Simulation summary

According to DFT-PBEsol, Mg diffusion along the coincidence interface of Cu(111) with Si-terminated 3C-SiC(111) (matched at 13:9 surface cells, rotated by 13.9°, SiC strained by -1.4% and -1.4%) (remark: the same calculation in r2SCAN missed its lab check; an idealized interface) has an Em(Mg_Cu–V_Cu) along [-101] of 1.00 eV and an Em(Mg_Cu–V_Cu) along [1-21] of 1.00 eV.